We ran RPBE//r2SCAN+rVV10 on the reaction O-SbCl2* + Sb(SiMe3)3 → O-SbCl(Sb(SiMe3)2)* + SiMe3Cl (ligand swap with a co-reactant; following O-H* + SbCl3 → O-SbCl2* + HCl; the grafted Sb is bonded to one O of the surface) on OH-terminated α-cristobalite SiO2(101), 4.9 single SiOH/nm² (1.63 nm² cell) (remark: not checked against measurements) and found that its adsorption energy before reaction (negative if bound) is 0.48 eV, its overall reaction energy, from separated reactants to separated products is -0.42 eV, its reaction energy from separated reactants to adsorbed products, before desorption is -0.04 eV and its energy cost of desorbing the gaseous product from the surface is -0.38 eV.